Calculations on VPtS3Te (P3m1, no. 156) with HISS yield a net magnetization of 0.2 μB/atom.

With PET-OMat-S+D3(BJ) (machine-learned potential), we obtain for Ga2TeS (P-3m1, no. 164) ([1-100]–[0001] shear strain: +2.25%) (remark: without LO-TO splitting) a maximum zone-center phonon frequency (no LO-TO splitting) of 301 cm^-1.

Calculations on Pt2P3N (P21, no. 4) (-1.5% uniaxial deformation along [010]) with MACE-MPA-0 (machine-learned potential) yield a lowest zone-centre optic mode frequency (negative when imaginary) of 91.86 cm^-1.

Calculations on Al5N2P2Sb (R3m) (+1.5% uniaxial strain along [11-20]) with HSE12s yield a calculated band gap Eg of 0.0 eV.